We ran DFT-PBE on the (100) surface of GaAlWO6 (P-421m) (6.9 Å film) and found that its mean distance to the nearest neighbour is 1.838 Å, its distance between the film's outermost nuclei is 6.728 Å and its shortest distance between two atoms is 1.752 Å. We ran DFT-PBEsol on the (0001) surface of Cu2Al3 (P-3m1) (20.0 Å film) and found that its mean distance to the nearest neighbour is 2.467 Å, its distance between the film's outermost nuclei is 18.53 Å and its shortest distance between two atoms is 2.421 Å. We ran DFT-PBEsol on the (11-20) rhombohedral Hg$_5$SSe$_2$Te$_2$ surface (#160) (thickness t = 8.8 Å) and found that its mean distance to the nearest neighbour is 2.615 Å, its distance between the film's outermost nuclei is 7.653 Å and its shortest distance between two atoms is 2.473 Å. We ran DFT-PBE on the (010) monoclinic SnGeO$_4$ surface (#14) (thickness t = 4.7 Å) and found that its mean distance to the nearest neighbour is 1.888 Å, its distance between the film's outermost nuclei is 4.377 Å and its shortest distance between two atoms is 1.828 Å. We ran DFT (LDA) on the (10-10) rhombohedral MgAg surface (#166) (thickness t = 3.4 Å) and found that its mean distance to the nearest neighbour is 2.733 Å, its distance between the film's outermost nuclei is 2.512 Å and its shortest distance between two atoms is 2.710 Å. When the (001) beta-FeB surface (thickness t = 7.9 Å) is calculated with DFT-PBEsol, the mean distance to the nearest neighbour is 1.910 Å, the distance between the film's outermost nuclei is 6.939 Å and the shortest distance between two atoms is 1.679 Å. We ran DFT-PBEsol on the (0001) surface of InGaO3 (R-3) (9.4 Å film) and found that its mean distance to the nearest neighbour is 1.984 Å, its distance between the film's outermost nuclei is 7.192 Å and its shortest distance between two atoms is 1.908 Å. We ran DFT-PBEsol on the (100) orthorhombic In$_2$AlSb$_2$As surface (#44) (thickness t = 8.8 Å) and found that its mean distance to the nearest neighbour is 2.587 Å, its distance between the film's outermost nuclei is 7.370 Å and its shortest distance between two atoms is 2.449 Å. We ran PBE+D3(BJ) on a sheet of MoSeTe (P21/m) (1 layer) and found that its mean distance to the nearest neighbour is 2.609 Å, its height between the outermost atoms is 3.740 Å, its lattice constant a is 3.235 Å and its lattice constant b is 6.295 Å. When the (010) orthorhombic BAlN$_2$ surface (#31) (thickness t = 10.1 Å) is calculated with DFT-PBEsol, the mean distance to the nearest neighbour is 1.638 Å, the distance between the film's outermost nuclei is 9.095 Å and the shortest distance between two atoms is 1.535 Å. When the (010) surface of TiWGa6 (C2/m) (3.8 Å film) is calculated with DFT-PBE, the mean distance to the nearest neighbour is 2.594 Å, the distance between the film's outermost nuclei is 2.765 Å and the shortest distance between two atoms is 2.505 Å. We ran DFT-PBEsol on the (100) orthorhombic PtF$_4$ surface (#43) (thickness t = 13.9 Å) and found that its mean distance to the nearest neighbour is 1.904 Å, its distance between the film's outermost nuclei is 14.67 Å and its shortest distance between two atoms is 1.855 Å. When the (10-10) wurtzite CuCl surface (thickness t = 9.7 Å) is calculated with DFT-PBEsol, the mean distance to the nearest neighbour is 2.261 Å, the distance between the film's outermost nuclei is 7.790 Å and the shortest distance between two atoms is 2.237 Å. We ran DFT-PBEsol on the (11-20) rhombohedral Ga$_4$C$_3$ surface (#166) (thickness t = 8.4 Å) and found that its mean distance to the nearest neighbour is 1.980 Å, its distance between the film's outermost nuclei is 6.887 Å and its shortest distance between two atoms is 1.938 Å. We ran DFT (r2SCAN) on the (001) tetragonal CaC$_2$ surface (#139) (thickness t = 6.3 Å) and found that its mean distance to the nearest neighbour is 1.674 Å, its distance between the film's outermost nuclei is 4.328 Å and its shortest distance between two atoms is 1.254 Å. We ran DFT-PBE on the (001) rutile TiO$_2$ surface (#136) (thickness t = 4.5 Å) and found that its mean distance to the nearest neighbour is 1.881 Å, its distance between the film's outermost nuclei is 2.886 Å and its shortest distance between two atoms is 1.864 Å. We ran DFT-PBEsol on the (010) monoclinic SnSi$_3$CGe$_3$ surface (#8) (thickness t = 7.6 Å) and found that its mean distance to the nearest neighbour is 2.139 Å, its distance between the film's outermost nuclei is 5.968 Å and its shortest distance between two atoms is 1.830 Å. We ran DFT-PBEsol on the (110) tetragonal MgZrRuIn surface (#99) (thickness t = 6.9 Å) and found that its mean distance to the nearest neighbour is 2.753 Å, its distance between the film's outermost nuclei is 5.032 Å and its shortest distance between two atoms is 2.537 Å. When the (010) monoclinic GeSi$_2$C$_2$Sn surface (#8) (thickness t = 5.2 Å) is calculated with DFT-PBE, the mean distance to the nearest neighbour is 1.994 Å, the distance between the film's outermost nuclei is 4.620 Å and the shortest distance between two atoms is 1.784 Å. We ran DFT-PBEsol on the (111) cubic Au$_3$Cu surface (#221) (thickness t = 9.2 Å) and found that its mean distance to the nearest neighbour is 2.746 Å, its distance between the film's outermost nuclei is 6.930 Å and its shortest distance between two atoms is 2.714 Å. We ran DFT-PBE on a (110)-oriented slab of NiFe (~9 Å thick ({100} of the parent cubic lattice), outermost Fe replaced by Mn) and found that its mean distance to the nearest neighbour is 2.485 Å, its height between the outermost atoms is 7.469 Å and its distance from a replaced site to the nearest atom of the rest of the film is 2.535 Å. When the (001) FeB-type YNi surface (#62) (thickness t = 13.5 Å) is calculated with DFT-PBEsol, the mean distance to the nearest neighbour is 2.607 Å, the distance between the film's outermost nuclei is 12.21 Å and the shortest distance between two atoms is 2.416 Å. When the (110) chalcopyrite CuInSe$_2$ surface (thickness t = 6.1 Å) is calculated with DFT-PBEsol, the mean distance to the nearest neighbour is 2.402 Å, the distance between the film's outermost nuclei is 4.496 Å and the shortest distance between two atoms is 2.325 Å. When the (110) B2 AlNi surface (#221) (thickness t = 16.4 Å) is calculated with DFT-PBE, the mean distance to the nearest neighbour is 2.479 Å, the distance between the film's outermost nuclei is 14.48 Å and the shortest distance between two atoms is 2.420 Å.